DFT results

With HSEsol, we obtain for an aluminum atom occupying a silicon lattice site next to a hydrogen interstitial defect (Al_Si–H_i) in sinoite (Si2N2O) (lowest-energy structure taken separately for each charge) (remark: the pair may not be bound; not checked against measurements) a min eig(Pij), elastic dipole tensor, q = -2, EF − E_VBM = 0 (positive for expansion) of 3.2 eV, an elastic dipole P_mid (intermediate eigenvalue, positive for outward expansion of the crystal), charge -2, EF = VBM of 14.6 eV and an elastic dipole tensor, max. principal value (q = -2, EF at VBM, > 0 for expansion) of 16.6 eV.
Calculations on the reaction Ti-O + HF → Ti-F + H-O of one molecule with one Ti-O bond in amorphous SrTiO3 (at one 1.8 Å bond picked for a low transition state, with the attacked Ti bonded to 5 O, and the leaving O to 1 Ti and 3 Sr at angles of 100°, 100° and 106° to the bond, in the product) with r2SCAN+rVV10 (remark: a learned potential made the glass; other bonds change too; the molecule falls apart with no barrier; the attacked bond doesn't fully break) yield a Bader effective charge of the Ti being attacked of 2.30 e, a Bader charge q(O) of the leaving atom of -1.33 e, an AIM charge on the fluorine atom from the reactant molecule of -0.84 e and a net Bader charge on the transferring H of 0.60 e.
Calculations on the dissociation of adsorbed SiH2I2 into adsorbed SiH2I and I on F-covered, Si-terminated tetragonal MoSi2(112) (14.5 F nm⁻²) (surface cell area 1.24 nm²) with r2SCAN+rVV10//rev-vdW-DF2 (remark: the same calculation in rev-vdW-DF2 missed its lab check on clean surfaces' barriers; the surface itself rearranges; the layer rearranges into a higher form than its reference, and a lower one may exist; the layer has a lower arrangement that the search missed; may include a further rebuilding of the surface; only an estimate, as no saddle converged) yield a reverse barrier height, Eb,rev, from products at infinite separation on the surface of 5.43 eV.
With ωB97M-V//ωB97X-D3(BJ), we obtain for the reactant complex of the gas-phase protolysis Mo(OH)Cl4 + H2O → Mo(OH)2Cl3 + HCl (doublet) (remark: not checked against measurements) a H_rel (298 K, separated reactants as zero) of -61.2 kJ/mol.
With DD-r2SCAN, we obtain for a gallium atom occupying a zinc lattice site next to a nitrogen atom occupying an oxygen lattice site (Ga_Zn–N_O) in ZnO (lowest-energy structure taken separately for each charge) (remark: not checked against measurements) a min eig(Pij), elastic dipole tensor, q = +1, EF − E_VBM = 0 (positive for expansion) of -0.5 eV, an elastic dipole P_mid (intermediate eigenvalue, positive for outward expansion of the crystal), charge +1, EF = VBM of 3.9 eV and an elastic dipole tensor, max. principal value (q = +1, EF at VBM, > 0 for expansion) of 3.9 eV.
With r2SCAN ΔSCF on r2SCAN+rVV10 geometries, we obtain for a Ta atom (in C8H24N4Ta; bonded to 4 N, and to 2 O of the surface) of the adsorbed product of the step O-H* + Ta(NMe2)5 → O-Ta(NMe2)4* + HNMe2 on amorphous HfO2 with 6.7 OH per nm² (coverage 0.84 per nm²) (remark: its lab check passed, but had no case like this; one small patch, and a learned potential made the glass; its calibration, in a metal, may not carry over; the product may have lower forms; less sure for a transition metal in a compound) an EB(Ta 4f7/2) (adsorbate-free surface E_vac = 0, calibrated to one experimental line) of 29.81 eV.
Calculations on interstitial H near the interface of amorphous Al2O3 on ZnO(11-20) (depth of 1.8 Å in amorphous Al2O3 from interface 1, 1 O neighbor(s) in charge state +1, 1 Al neighbor(s) in charge state -1) with HISS (remark: one site in one model; shallow levels aren't counted) yield a stable charge from the valence band maximum to the conduction band minimum of ZnO of 1 e.
With ωB97M-V//r2SCAN+rVV10, we obtain for the reaction Ga* + 3 iPrOH(g) → Ga vacancy holding 3 H + Ga(OiPr)3(g) at a top Ga atom (originally bonded to 3 O) on unmodified β-Ga2O3(010) surface (1.37 nm² surface cell) (remark: r2SCAN+rVV10 missed its lab check on which materials etch; the surface is metastable, as it has a lower form) an overall reaction energy per atom removed of -2.05 eV.
With r2SCAN+rVV10, we obtain for the etch step H2O2(g) → H2O (near the surface, with no covalent bond to it) + O (on the site's own Si and its neighbour Si), with the surface's Si-Si parted (the first reaction of H2O2 near the Si-Si back bond of (*Si)(*SiH)2SiF) on (110) surface of silicon with every outermost atom terminated by a single hydrogen atom (1.25 nm² surface cell) (remark: not checked against measurements) an energy of adsorption before reaction (negative = favourable) of -0.31 eV and a reaction energy from separated reactants to product of -5.13 eV.
With harmonic transition-state theory on optB88-vdW//rev-vdW-DF2, we obtain for SiH4* + I* → SiH3* + HI* on Si-terminated TaSi2(10-12) with an I precoverage of 6.5 per nm² (surface cell area 1.53 nm²) (remark: the same calculation in rev-vdW-DF2 missed its lab check on clean surfaces' barriers; the surface itself rearranges; an adsorbed state may be short-lived; the barrier may be far too high, as the path may not begin at the reactant's lowest pose; the search may have missed a lower arrangement of the layer) a log10 of the forward rate constant in s⁻¹ at 200 °C, per site at unit coverages of -5.0, a log10 of the forward rate constant in s⁻¹ at 300 °C, per site at unit coverages of -2.3 and a log10 of the forward rate constant in s⁻¹ at 400 °C, per site at unit coverages of -0.5.
With HSE06, we obtain for interstitial Ta in GaAlSb2 [P-4m2] (an ordered alloy) (remark: a lower state may be missing; spin-orbit coupling matters here, and is left out; less sure for a partly filled d or f shell; this method missed its lab check) an E(+1/+2) - E_VBM of 0.49 eV, an E_CBM - E(+1/+2) of 0.60 eV, an E(0/+1) - E_VBM of 0.83 eV and an E_CBM - E(0/+1) of 0.27 eV.
With r2SCAN, we obtain for an O atom (bonded to 1 Ga and 2 Zn; 2.70 Å from the defect) at an O vacancy holding one H (charge -1; as H on metal; the missing O was bonded to 1 In and 2 Zn; nearest metals Zn at 1.6 Å, Zn at 1.8 Å, In at 1.8 Å, In at 2.8 Å and Zn at 2.8 Å) in amorphous indium gallium zinc oxide with an atomic ratio of In:Ga:Zn = 1:1:4 (remark: not checked against measurements; a learned potential made the glass; metals trap two of the electrons, and in HSE06 such forms are almost never as stable as charge +1; without the cell's charged background, about 0.2 eV higher per unit of positive charge; with the core hole its sign may differ) an initial-state O 1s core-level binding energy shift relative to the O average in the defect-free film of -0.36 eV and an initial-state ΔBE(O 1s) vs. the same atom without the defect of -0.08 eV.